Computed values

The reaction N-H* + Mo(NtBu)2(NMe2)2 → N-Mo(NtBu)2(NMe2)* + HNMe2 (Mo(NtBu)2(NMe2)2 = bis(tert-butylimido)bis(dimethylamido)molybdenum) at a full inhibitor layer of butanal (bound by butanal → C4H8O*; 0.9 per nm²) on amorphous Si3N4 with 4.3 NH2 and 4.3 NH per nm² (1.16 nm² cell, gas at 10 Pa) was studied in transition-state theory on HSE06-D3(BJ)//r2SCAN+rVV10 (remark: not checked against measurements; crowded by its periodic images; its edge-sharing tetrahedra may be unusually reactive; one patch of a glass that a learned potential made; the slab has a lower form; with estimated vibrations), where its Arrhenius activation energy of the reaction from the adsorbed state at 250 °C equals 0.74 eV and its log10[k(250 °C)/s⁻¹] for the adsorbed precursor state reacting equals 4.3. Within r2SCAN+rVV10, wurtzite ZnO with aluminum substituted on 8.33% of cation sites and a compensating cation-vacancy concentration of 4.17% of cation sites (no applied stress, one SQS realization with cell contents Zn42Al4O48) is found to have a mean net Bader charge of Zn of 1.29 e, a mean net Bader charge of Al of 2.56 e and a mean net Bader charge of O of -1.35 e. the reaction Al(CH3)2* + TiI4* → Al(CH3)2I* + TiI3* on Al-terminated Al3Ti(110) was studied in harmonic transition-state theory on rev-vdW-DF2 (remark: this method missed its lab check on barriers; the saddle is only one stage's, and another may be higher; DFT didn't follow the whole path; further bonds break past the saddle), where its 200 °C forward rate constant per site at unit coverages, log10(k/s⁻¹) equals 9.7, its 300 °C forward rate constant per site at unit coverages, log10(k/s⁻¹) equals 10.1 and its 400 °C forward rate constant per site at unit coverages, log10(k/s⁻¹) equals 10.3. Within r²SCAN, substitutional Li on the Zn site next to substitutional N on the O site (LiZn–NO) in IGZO (InGaZnO4) (#10) (ordered cation arrangement, most stable geometry at each charge q) (remark: the pair may not be bound; not checked against measurements) is found to have a relaxation volume of the defect with charge -2, electron chemical potential at the VBM of -2.9 Å3, a relaxation volume in charge state -2 with the Fermi level at the conduction band minimum of -9.3 Å3, a sensitivity of the defect formation energy to biaxial tensile strain in the (001) plane, charge state -2, electron chemical potential at the VBM of -125 meV/% and a first derivative of the defect formation energy with respect to tensile strain, [100] uniaxial stress, q = -2, Fermi level pinned at the top of the valence band of -18 meV/%.